First-principles data

At the EAM (force field) level, AuPd<sub>4</sub> [Immm] (under biaxial strain of +1% in the (010) plane) (remark: without LO-TO splitting) shows a highest optical phonon frequency at Γ of 193 1/cm.

According to MACE-MPA-0 (machine-learned potential), Ti2NiAu [P4mm] (-2.4% biaxial strain in the (100) plane) (remark: without LO-TO splitting) has a highest optical phonon frequency at Γ of 288 1/cm.

According to HSE12s, Ni<sub>2</sub>RhSc<sub>3</sub> [P4/mmm] (remark: without LO-TO splitting) has a highest optical phonon frequency at Γ of 291 1/cm.

At the DFT (r2SCAN) level, LaIrH6 [R-3m] (-1.2% biaxial strain in the (11-20) plane) (remark: without LO-TO splitting) shows a highest optical phonon frequency at Γ of 2164 1/cm.

At the DFT (r2SCAN) level, FeSc [Pm-3m] (remark: without LO-TO splitting) shows a highest optical phonon frequency at Γ of 213 1/cm.

At the hybrid DFT (HSE06) level, Cu3Au-type Ir<sub>3</sub>Nb (+1% [110] uniaxial strain) (remark: without LO-TO splitting) shows a highest optical phonon frequency at Γ of 182 1/cm.

At the DFT-PBEsol level, Ni2Ga [I4/mcm] (at 8 GPa) (remark: without LO-TO splitting) shows a highest optical phonon frequency at Γ of 387 1/cm.

According to DFT-PBEsol, B2 AlRu (remark: without LO-TO splitting) has a highest optical phonon frequency at Γ of 322 1/cm.

At the PET-MAD-S 1.6 (machine-learned potential) level, AlIn3N2PAs [P1] (-1% uniaxial strain along [001]) (remark: without LO-TO splitting) shows a highest optical phonon frequency at Γ of 641 1/cm.

At the DFT-PBEsol level, Ni<sub>4</sub>Cr [I4/m] (at the lattice parameters of MoNi<sub>4</sub>) (remark: without LO-TO splitting) shows a highest optical phonon frequency at Γ of 248 1/cm.

According to DFT (r2SCAN), AuRb<sub>4</sub>I<sub>3</sub> [Cmmm] (under 4 GPa) (remark: without LO-TO splitting) has a highest optical phonon frequency at Γ of 132 1/cm.

At the PET-MAD-S 1.6 (machine-learned potential) level, PNO [I2<sub>1</sub>2<sub>1</sub>2<sub>1</sub>] (under biaxial strain of -1% in the (010) plane) (remark: without LO-TO splitting) shows a highest optical phonon frequency at Γ of 1244 1/cm.

At the DFT-PBEsol level, ScYIr4 [F-43m] (remark: without LO-TO splitting) shows a highest optical phonon frequency at Γ of 243 1/cm.

According to DFT-PBEsol, Ag2HgGeSe2Te2 [Fmm2] (remark: without LO-TO splitting) has a highest optical phonon frequency at Γ of 236 1/cm.

At the r²SCAN+D3(BJ) level, HfSrAs<sub>2</sub>O<sub>8</sub> [P-3m1] (remark: without LO-TO splitting) shows a highest optical phonon frequency at Γ of 1013 1/cm.

At the SevenNet-l3i5 (machine-learned potential) level, LaPdAgGa2 [I-4m2] (remark: without LO-TO splitting) shows a highest optical phonon frequency at Γ of 191 1/cm.

At the DFT (r2SCAN) level, Al<sub>2</sub>SiS [I-42d] (remark: without LO-TO splitting) shows a highest optical phonon frequency at Γ of 477 1/cm.

At the rVV10 level, Al<sub>2</sub>Mg<sub>2</sub>S<sub>2</sub>Se<sub>3</sub> [P-3m1] (remark: without LO-TO splitting) shows a highest optical phonon frequency at Γ of 544 1/cm.

According to AM05, CrPb4 [Im-3m] (remark: not the ground state; without LO-TO splitting) has a highest optical phonon frequency at Γ of 179 1/cm.

At the DFT (r2SCAN) level, In2GaPSb2 [P-4m2] (on the lattice of In2GaAsSb2) (remark: without LO-TO splitting) shows a highest optical phonon frequency at Γ of 289 1/cm.

At the PET-OMat-S+D3(BJ) (machine-learned potential) level, SiBiSe3 [R-3] (remark: without LO-TO splitting) shows a highest optical phonon frequency at Γ of 533 1/cm.

At the DFT (r2SCAN) level, Co<sub>2</sub>RuScC [P4/mmm] (under biaxial strain of +1% in the (001) plane) (remark: without LO-TO splitting) shows a highest optical phonon frequency at Γ of 588 1/cm.

According to DFT (r2SCAN), PbCs<sub>2</sub>Cl<sub>2</sub>At<sub>2</sub> [I4/mmm] (under 1.5 GPa) (remark: without LO-TO splitting) has a highest optical phonon frequency at Γ of 157 1/cm.

At the DFT (r2SCAN) level, ScSbSe [I4/mmm] (at the lattice parameters of ScAsSe) (remark: without LO-TO splitting) shows a highest optical phonon frequency at Γ of 237 1/cm.